| formula | space group | theory | average DOS within approximately ±0.2 eV of the Fermi level [states/eV per atom] |
|---|---|---|---|
| Y2Ta2C3 | C2/m | HSE12s | 0.345 |